First-principles data

When Gd3RbTl2S6 [C2/m] is calculated with LDA (remark: doubtful: it includes the strain energy of another functional's geometry), the energy of mixing from GdTlS2 and GdRbS2 in the R-3m structure is -3.329 meV/atom.